## thallium bismuth ditelluride (TlBiTe2) (R3m)
DFT (LDA) results
lowest zone-centre optic mode frequency (negative when imaginary): 46.49 1/cm

## CdMgS2 (Pm)
DFT (PBEsol) results
ε(0): 7.3